{"compound": "ordered Ta₀.₂₅Nb₀.₇₅B", "space_group": "Pm3̄m", "system": "+1.6% [110] uniaxial strain", "method": "HSE06 hybrid DFT", "V/N [A^3/atom]": 12.1}
{"compound": "C₂H₆Mg", "space_group": "P2₁/c", "method": "SCAN+rVV10", "calculated minimum vertical band gap [eV]": 2.951}
{"compound": "NbPtS₂Se₂", "space_group": "Pm", "method": "PBEsol+DMFT", "maximum dynamically screened moment of a d shell in the paramagnetic state [μ_B]": 0.156, "instantaneous d-shell moment (maximum over sites) [μ_B]": 1.683, "quasi-particle mass in units of the bare band mass": 1.057}
{"compound": "BaSrPCl", "space_group": "R3m", "method": "TM", "V/N [A^3/atom]": 31.9}
{"compound": "RuO2", "space_group": "Pa-3", "method": "SCAN+rVV10", "N(E) within ~0.4 eV of E_F [states/eV per atom]": 0.498}
{"compound": "K2LaRuO6", "space_group": "Fm-3m", "method": "r2SCAN meta-GGA", "N(E) within ~0.2 eV of E_F [states/eV per atom]": 0.483}
{"compound": "SnGeTe3", "space_group": "P-31m", "system": "-3% biaxial strain in the (0001) plane, other dimensions held", "method": "r²SCAN+rVV10", "N(E) within ~0.2 eV of E_F [states/eV per atom]": 0.299, "strain energy per atom [meV atom⁻¹]": 17.68, "half-trace of the in-plane stress tensor (compression negative) [GPa]": -3.094}
{"compound": "AgCdInSe3", "space_group": "Cc", "method": "SevenNet-l3i5+D3(BJ) (machine-learned potential)", "polycrystalline shear wave velocity [km/s]": 1.410, "Debye temperature from elastic constants [K]": 156.1}
{"compound": "HfSe₄W", "space_group": "P2/m", "system": "(001) biaxial strain, ε = +2.25%", "method": "DFT-LDA", "N(E) within ~0.2 eV of E_F [states/eV per atom]": 0.592}
{"compound": "CInMnTi", "space_group": "P6₃mc", "method": "HSE03", "V/N [A^3/atom]": 15.0}
{"compound": "CaGe₂ScZn₂", "space_group": "P3̄m1", "method": "r²SCAN-L", "N(E) within ~0.2 eV of E_F [states/eV per atom]": 0.359}
{"compound": "C₂₀H₈S₂", "space_group": "P2₁/c", "method": "r²SCAN+D3(BJ)-ATM", "remark": "doubtful", "electron effective mass m* [mₑ]": 9.00}
{"compound": "Al₄Fe₃Mn₂", "space_group": "P3̄m1", "system": "at p = 4 GPa", "method": "mBEEF", "remark": "doubtful", "calculated band-gap energy [eV]": 0.00}
{"compound": "CdSTe₂Zn₂", "space_group": "C222", "system": "(001) biaxial strain, ε_∥ = +2%, ε_⊥ = 0", "method": "r²SCAN+SOC", "calculated band-gap energy [eV]": 0.15}
{"compound": "HNaSe", "space_group": "Ama2", "method": "rev-vdW-DF2", "optical absorption threshold at 10 per micron [eV]": 3.831, "reflectivity at 589 nm [%]": 12.30, "index of refraction n for 589 nm light": 2.080, "extinction coefficient k at 589 nm": 0.002, "index of refraction n for 193 nm light": 1.778, "extinction coefficient k at 193 nm": 1.259}
{"compound": "C₄H₆Cl₁₀Ge₄", "space_group": "P1̄", "system": "-1% [010] uniaxial strain", "method": "MACE-MPA-0+D3(BJ) (machine-learned potential)", "strain energy per atom [meV atom⁻¹]": 0.017, "σ_uniaxial (tensile > 0) [GPa]": -0.044}